Simulation summary

| crystal | system | theory | remark | result |
|---|---|---|---|---|
| an O vacancy with added H and Cl near the interface of SiO2 on Si(001) (model 2) | 0.8 Å into the Si from interface 1 | HISS | one site in one model; a metastable level in HSE06; the same calculation in HSE06 missed its lab check | transition level above valence band of Si (+2/+1) 0.32 eV |
| Si(110)/SiO₂/HfO₂ system | Si dangling bond (backed by three Si, a centre of the Pb family) near the interface, in the silicon layer, 0.6 Å away from interface 4 with SiO₂, bottom (110) face | TASK | one site in one model; one charge is only metastable; the same calculation in HSE06 failed its lab check | transition level above valence band of Si (+1/0) -0.34 eV |